At the LAK with a full core hole on r²SCAN geometries level, an O atom (neighbours Ga at 1.83 Å (which has 4 O), Ga at 1.84 Å (4 O), Ga at 1.91 Å (4 O)) in a-GaZnO (Ga:Zn = 5:1) (defect-free, quenched sample 5, 1 eV broadening, energy scale calibrated to ZnO's measured peak) (remark: such values missed their lab check; a learned potential made the glass) shows an E_onset (O K-edge, σ = 0.25 Mb) of 533.02 eV, an O K-edge XAS intensity-weighted average energy (IWAE, 528–548 eV) of 539.05 eV, a 1st peak energy in O K-XANES (of 2 peaks) of 534.2 eV and an O K-edge absorption peak energy (2nd of 2 peaks) of 538.2 eV.
According to r²SCAN with a full core hole, an O atom (neighbours Ga at 2.10 Å (which has 5 O), In at 2.13 Å (6 O), In at 2.15 Å (6 O), In at 2.22 Å (6 O)) in amorphous In-Ga oxide (In:Ga = 2:1) (defect-free, quenched sample 5, 1 eV broadening, energy scale calibrated to ZnO's measured peak) (remark: such values missed their lab check; a learned potential made the glass) has an E_onset (O K-edge, σ = 0.25 Mb) of 531.95 eV, an O K-edge XAS intensity-weighted average energy (IWAE, 528–548 eV) of 538.44 eV, a 1st peak energy in O K-XANES (of 3 peaks) of 533.8 eV, an O K-edge absorption peak energy (2nd of 3 peaks) of 536.6 eV and an O K-edge absorption peak energy (3rd of 3 peaks) of 539.2 eV.
At the r²SCAN with half a core hole level, an O atom (neighbours Zn at 1.88 Å (which has 4 O), Zn at 1.92 Å (4 O), In at 2.09 Å (5 O)) in a-InZnO (In:Zn = 1:5) (defect-free, quenched sample 1, 1 eV broadening, energy scale calibrated to ZnO's measured peak) (remark: such values missed their lab check; a learned potential made the glass) shows an E_onset (O K-edge, σ = 0.25 Mb) of 530.74 eV, an O K-edge XAS intensity-weighted average energy (IWAE, 528–548 eV) of 538.66 eV, a 1st peak energy in O K-XANES (of 4 peaks) of 533.6 eV, an O K-edge absorption peak energy (2nd of 4 peaks) of 536.6 eV, an O K-edge absorption peak energy (3rd of 4 peaks) of 541.4 eV and a location of the 4th of 4 maxima in the O K-edge absorption cross-section of 546.3 eV.
At the r²SCAN with half a core hole level, an O atom (neighbours Ga at 1.88 Å (which has 4 O), Ga at 1.93 Å (4 O), In at 2.13 Å (6 O); 1.45 Å from the defect) at an O vacancy (charge +2; the missing O was bonded to 1 In and 2 Ga; nearest metals Ga at 1.7 Å, In at 2.3 Å, Ga at 2.9 Å, Ga at 3.0 Å and In at 3.5 Å) in a-In–Ga–Zn–O with cation ratio In:Ga:Zn = 3:2:1 (1 eV broadening, energy scale calibrated to ZnO's measured peak) (remark: such values missed their lab check; a learned potential made the glass) shows an E_onset (O K-edge, σ = 0.25 Mb) of 532.20 eV, an O K-edge XAS intensity-weighted average energy (IWAE, 528–548 eV) of 538.57 eV, a 1st peak energy in O K-XANES (of 2 peaks) of 534.8 eV and an O K-edge absorption peak energy (2nd of 2 peaks) of 537.8 eV.
At the LAK with a full core hole on r²SCAN geometries level, an O atom (neighbours Ga at 1.90 Å (which has 4 O), In at 2.12 Å (5 O), In at 2.29 Å (6 O), In at 2.32 Å (5 O)) in amorphous In-Ga-Zn oxide (In:Ga:Zn = 2:1:1) (defect-free, quenched sample 5, 1 eV broadening, energy scale calibrated to ZnO's measured peak) (remark: such values missed their lab check; a learned potential made the glass) shows an E_onset (O K-edge, σ = 0.25 Mb) of 532.21 eV, an O K-edge XAS intensity-weighted average energy (IWAE, 528–548 eV) of 538.27 eV, a 1st peak energy in O K-XANES (of 3 peaks) of 533.6 eV, an O K-edge absorption peak energy (2nd of 3 peaks) of 534.8 eV and an O K-edge absorption peak energy (3rd of 3 peaks) of 538.5 eV.
According to LAK with a full core hole on r²SCAN geometries, an O atom (neighbours Ga at 1.96 Å (which has 5 O), Ga at 2.02 Å (5 O), In at 2.14 Å (5 O), Ga at 2.24 Å (6 O)) in a-InGaO (In:Ga = 1:2) (defect-free, quenched sample 1, 1 eV broadening, energy scale calibrated to ZnO's measured peak) (remark: such values missed their lab check; a learned potential made the glass) has an E_onset (O K-edge, σ = 0.25 Mb) of 532.39 eV, an O K-edge XAS intensity-weighted average energy (IWAE, 528–548 eV) of 538.49 eV, a 1st peak energy in O K-XANES (of 3 peaks) of 534.0 eV, an O K-edge absorption peak energy (2nd of 3 peaks) of 538.9 eV and an O K-edge absorption peak energy (3rd of 3 peaks) of 544.0 eV.
According to LAK with a full core hole on r²SCAN geometries, an O atom (neighbours Ga at 1.84 Å (which has 4 O), In at 2.08 Å (5 O), In at 2.14 Å (5 O); 3.66 Å from the defect) at an O vacancy (charge +2; the missing O was bonded to 1 In and 2 Ga; nearest metals Ga at 1.7 Å, Ga at 1.8 Å, In at 2.1 Å, Ga at 2.9 Å and Ga at 3.2 Å) in a-InGaO (In:Ga = 1:1) (1 eV broadening, energy scale calibrated to ZnO's measured peak) (remark: such values missed their lab check; a learned potential made the glass; includes a lasting rearrangement of the glass) has an E_onset (O K-edge, σ = 0.25 Mb) of 531.97 eV, an O K-edge XAS intensity-weighted average energy (IWAE, 528–548 eV) of 538.40 eV and an energy of the sole O K-edge XANES peak of 533.5 eV.
At the LAK with a full core hole on r²SCAN geometries level, an O atom (neighbours Ga at 1.86 Å (which has 4 O), Ga at 1.87 Å (4 O), Zn at 1.99 Å (4 O)) in a-GaZnO (Ga:Zn = 1:1) (defect-free, quenched sample 8, rearranged to a lower form, 1 eV broadening, energy scale calibrated to ZnO's measured peak) (remark: such values missed their lab check; a learned potential made the glass) shows an E_onset (O K-edge, σ = 0.25 Mb) of 532.63 eV, an O K-edge XAS intensity-weighted average energy (IWAE, 528–548 eV) of 538.76 eV, a 1st peak energy in O K-XANES (of 3 peaks) of 534.1 eV, an O K-edge absorption peak energy (2nd of 3 peaks) of 537.0 eV and an O K-edge absorption peak energy (3rd of 3 peaks) of 546.9 eV.